Calculated properties

r2SCAN gives the (1 0 0) Zr₂TiN surface (Immm) (9.9 Å slab) a γ_surf of 2.35 J/m^2.
HSE06 predicts that K₂HfH₆ (P6̄2m) has a calculated largest eigenvalue gap in the neighborhood of the Fermi level of 4.868 eV and a calculated gap between the highest occupied and lowest unoccupied levels of 4.868 eV.
mBEEF predicts that the (0 1 0) Hf₆In₅Sb surface (Cmmm) (13.2 Å slab) (remark: doubtful: it includes the strain energy of another functional's geometry) has a γ_surf of 1.32 J/m^2.
LDA gives the (1 0 0) YBO₂Se surface (Cmc2₁) (8.4 Å slab) an ionisation energy of 5.27 eV.
BLYP gives the (0 1 0) CdSnGe₂O₆ surface (C2/c) (10.0 Å slab) (remark: doubtful: it includes the strain energy of another functional's geometry) a γ_surf of 0.12 J/m^2.
r2SCAN gives the (100) surface of Rh2ZnIn2 (P4/mbm) (6.5 Å film) a near-Fermi-level density of states (DOS, window half-width ≈ 0.2 eV) of 0.766 states/eV per atom.
BEEF-vdW gives Sb substituting for Te in Ra2TeF2 (I4/mmm) (1 in 5) a cell spin magnetic moment of 0.999 μB.
LDA predicts that a neutral titanium-on-nickel antisite defect (TiNi) in TiNiGe (P4/nmm) (supercell of 24 atoms) has a near-Fermi-level density of states (DOS, window half-width ≈ 0.4 eV) of 0.627 states/eV per atom.
r2SCAN gives the (001) surface of SrPtIn (P213) (3.5 Å film) a γ_surf of 0.81 J/m^2.
HSEsol gives rock-salt CaSe (Fm-3m) a calculated band gap Eg of 2.86 eV. In experiments on it, the band gap is 3.85 eV (NaCl type, single crystal, 2 K, indirect, X conduction band to Gamma valence band).
PBEsol gives a neutral scandium vacancy (VSc) (next to 1 P and 4 S) in Sc₈P₃S₄ (C2/m) (supercell of 30 atoms) a near-Fermi-level density of states (DOS, window half-width ≈ 0.4 eV) of 0.401 states/eV per atom.
PBEsol gives substitutional nickel on the copper site (NiCu) (next to 6 Co and 6 Cu) in Co₂Ag₃Cu₃ (R3̄m) (8.33% Ni substitution) a near-Fermi-level density of states (DOS, window half-width ≈ 0.4 eV) of 0.748 states/eV per atom, a degree of spin polarisation around EF of -57.22 % and a largest atomic spin magnetic moment of 1.717 μB.
HSE06 gives Au substituting for Ni (4-fold site) in Ni5B3 (Fmmm) (1 in 20) a near-Fermi-level density of states (DOS, window half-width ≈ 0.4 eV) of 0.315 states/eV per atom.
r2SCAN predicts that a neutral strontium vacancy (VSr) in SrCa₂Ga₂ (P4/mbm) (30-atom supercell, elemental reference states) (remark: doubtful) has a defect formation enthalpy ΔHf of 1.15 eV.
r2SCAN gives substitutional cadmium on the palladium site (Cd(Pd)) (next to 4 Cr and 8 Pd) in VCrPd₆ (P4/mmm) (sublattice concentration 1/24) a near-Fermi-level density of states (DOS, window half-width ≈ 0.4 eV) of 0.963 states/eV per atom, a degree of spin polarisation around EF of 56.00 %, a cell spin magnetic moment of 18.33 μB and a largest atomic spin magnetic moment of 3.560 μB.
r²SCAN+rVV10 predicts that Cr₃Fe₂Ir₄ (Immm) (remark: not the ground state) has a near-Fermi-level density of states (DOS, window half-width ≈ 0.4 eV) of 0.986 states/eV per atom, a degree of spin polarisation around EF of 9.53 % and a largest atomic spin magnetic moment of 3.017 μB.
vdW-DF-cx gives Lu₂Sc₄Zn₅Si (C2/m) (remark: doubtful: it includes the strain energy of another functional's geometry) a mixing enthalpy with respect to Cmmm Sc₆Zn₅Si and Cmmm Lu₆Zn₅Si of 3.019 meV/atom.
SG4 predicts that Zr₂PdSi₂ (Immm) has a near-Fermi-level density of states (DOS, window half-width ≈ 0.2 eV) of 0.622 states/eV per atom.
EV93 gives Si₄C₃Ge (Pmc2₁) a calculated minimum direct band gap of 0.726 eV.
TM predicts that Rb₂VF₄ (I4/mmm) has a largest atomic spin magnetic moment of 0.890 μB.
SevenNet-l3i5 (machine-learned potential) predicts that FeNiTi₂O₆ (R3) has an isotropic aggregate VS of 2.910 km/s and a Debye temperature derived from elastic moduli of 445.5 K.
r2SCAN predicts that the (1 1 0) Ti₃MoRh₂ surface (P4/mmm) (8.8 Å slab) has an E_vac − EF of 4.32 eV.
r2SCAN gives Pd substituting for Si in Mg2SiO4 (P-3m1) (1 in 6) an energy of substitution of 9.77 eV.
r²SCAN+D3(BJ) gives Sn2S3Te (Pmc21) a ΔHf of -0.44 eV/atom.